First-principles data

Formula  Symmetry  Method  Result
monoclinic Ba<sub>5</sub>SrPt<sub>4</sub>  C2/m, no. 12  DFT-r2SCAN  magnetisation 0.018 T; spin polarisation at Fermi level -21 %
hexagonal ScCo<sub>6</sub>Si<sub>4</sub>  P-6m2, no. 187  DFT-r2SCAN  magnetisation 0.023 T; spin polarisation at Fermi level -1 %
tetragonal FeNi<sub>6</sub>Ag  P4/mmm, no. 123  DFT-r2SCAN  magnetisation 0.88 T; spin polarisation at Fermi level -61 %
tetragonal NiRhPt<sub>2</sub>  P4/mmm, no. 123  DFT-r2SCAN  magnetisation 0.58 T; spin polarisation at Fermi level -51 %
V5Mo4Cr  P4/mmm  DFT-r2SCAN  magnetisation 0.027 T; spin polarisation at Fermi level -16 %
tetragonal Ti<sub>4</sub>MnAl<sub>3</sub>  P4/mmm, no. 123  DFT-r2SCAN  magnetisation 0.047 T; spin polarisation at Fermi level -17 %
tetragonal MnFe<sub>3</sub>Si<sub>8</sub>  P4/mmm, no. 123  DFT-r2SCAN  magnetisation 0.094 T; spin polarisation at Fermi level 8 %
monoclinic Fr<sub>3</sub>(SO<sub>4</sub>)<sub>2</sub>  C2/m, no. 12  DFT-r2SCAN  magnetisation 0.043 T
monoclinic AgCu<sub>2</sub>O<sub>2</sub>(SO<sub>4</sub>)<sub>2</sub>  C2/m, no. 12  DFT-r2SCAN  magnetisation 0.066 T; spin polarisation at Fermi level -99 %
triclinic Rb<sub>2</sub>CuPu<sub>3</sub>O<sub>12</sub>  P-1, no. 2  r²SCAN+U  magnetisation 0.11 T
Rb2CuF4  Cmce  DFT-r2SCAN  magnetisation 0.098 T
KWO(P2O7)  P21/c  r²SCAN+U  magnetisation 0.067 T
monoclinic Tl<sub>2</sub>Pb<sub>2</sub>NpO<sub>6</sub>  C2/m, no. 12  DFT-r2SCAN  magnetisation 0.052 T
KLiPa2Se5  I4/mcm  r²SCAN+rVV10  magnetisation 0.10 T
tetragonal Rb<sub>2</sub>NaPuOF<sub>5</sub>  I4mm, no. 107  DFT-r2SCAN  magnetisation 0.26 T
trigonal Tl<sub>6</sub>PuBr<sub>8</sub>  P-31m, no. 162  r²SCAN+U  magnetisation 0.13 T
TlAg3MnSe4  P-43m  r²SCAN+rVV10  magnetisation 0.14 T; spin polarisation at Fermi level 98 %
trigonal SrPdSbO<sub>6</sub>  P312, no. 149  DFT-r2SCAN  magnetisation 0.091 T; spin polarisation at Fermi level -100 %
tetragonal YPa<sub>4</sub>S<sub>5</sub>  I4/m, no. 87  DFT-r2SCAN  magnetisation 0.044 T; spin polarisation at Fermi level 25 %
orthorhombic Ni<sub>5</sub>Ir  Amm2, no. 38  DFT-r2SCAN  magnetisation 0.77 T; spin polarisation at Fermi level -65 %
Y2Ru3Zn  R-3m  DFT-r2SCAN  magnetisation 0.19 T; spin polarisation at Fermi level -1 %
rhombohedral MgMnF<sub>6</sub>  R-3, no. 148  r²SCAN+U  magnetisation 0.37 T
cubic ZrFeCo<sub>4</sub>  F-43m, no. 216  DFT-r2SCAN  magnetisation 1.32 T; spin polarisation at Fermi level -30 %
triclinic Cr(PO<sub>4</sub>)(OH)  P-1, no. 2  r²SCAN+U  magnetisation 0.29 T; spin polarisation at Fermi level 100 %